| formula | symmetry | system | functional | result |
|---|---|---|---|---|
| Zr₃C₂ | R3̄m | neutral C vacancy (VC), carbon-rich, 35 atoms/cell | PET-OMAD-S (machine-learned potential) | ΔEf 2.20 eV |
| L21 MnFe₂Si | - | Pd atom occupying a Si lattice site (PdSi), 1 in every 8 substituted | HSE03 | N(E) within ~0.4 eV of EF 0.508 states/eV per atom; near-EF spin polarization -42.63 %; net magnetic moment of the simulation cell (spin only) 68.17 μ_B; highest spin moment of any atom 3.477 μ_B |